At the PET-MAD-S 1.6 (machine-learned potential) level, Ru2 Si1 Ti1 (110) [Fm-3m] (6.3 Å film) shows an E_surf of 2.77 J m⁻².
At the SevenNet-l3i5 (machine-learned potential) level, Ga1 In2 N5 Sc2 (010) [Immm] (4.6 Å film) shows an E_surf of 0.75 J m⁻².
At the DFT (r2SCAN) level, Al4 Ni3 Ru1 (110) [P4/mmm] (4.2 Å film) shows an E_surf of 1.99 J m⁻².
At the MACE-MPA-0 (machine-learned potential) level, the (010) surface of Ni2VP3 [Pmc21] (8.6 Å film) shows an E_surf of 1.72 J m⁻².
At the DFT (r2SCAN) level, Ni1 Pd2 Te2 (010) [Ibam] (11.3 Å film) shows an E_surf of 0.18 J m⁻².
According to DFT (r2SCAN), the (11-20) surface of Zr4GeC2S [P-6m2] (6.7 Å film) has an E_surf of 2.15 J m⁻².
At the rev-vdW-DF2 level, Mo1 Si1 Ta1 (10-10) [P-62m] (11.9 Å film) (remark: doubtful: it includes the strain energy of another functional's geometry) shows an E_surf of 3.02 J m⁻².
According to HSE03+SOC, In2 S1 Se1 (100) [P2/m] (18.5 Å film) (remark: doubtful: it includes the strain energy of another functional's geometry) has an E_surf of 0.73 J m⁻².
At the DFT (PBEsol) level, the (010) surface of AgCuGeSe3 [Cc] (18.1 Å film) shows an E_surf of 0.37 J m⁻².
According to hybrid DFT (HSE06), the (110) surface of HfTiCu [I4mm] (6.4 Å film) (remark: doubtful: it includes the strain energy of another functional's geometry) has an E_surf of 2.13 J m⁻².
According to TM, Co1 La1 P2 Pd1 (110) [P4/nmm] (8.2 Å film) (remark: doubtful: it includes the strain energy of another functional's geometry) has an E_surf of 1.57 J m⁻².
According to SOGGA, chalcopyrite zinc germanium nitride (110) (9.6 Å film) (remark: doubtful: it includes the strain energy of another functional's geometry) has an E_surf of 1.90 J m⁻².
According to hybrid DFT (HSE06), K1 O2 Tl1 (11-20) [R-3m] (8.6 Å film) has an E_surf of 0.53 J m⁻².
At the EAM (force field) level, Co1 Cu1 Pt2 (11-20) [R3m] (6.7 Å film) shows an E_surf of 2.37 J m⁻².
At the hybrid DFT (HSE06) level, Rh1 Ru1 (10-10) [P-3m1] (9.3 Å film) (remark: doubtful: it includes the strain energy of another functional's geometry) shows an E_surf of 2.82 J m⁻².
At the HSEsol level, Bi1 Ge2 Hf1 O8 (100) [I-4m2] (6.8 Å film) (remark: doubtful: it includes the strain energy of another functional's geometry) shows an E_surf of 0.83 J m⁻².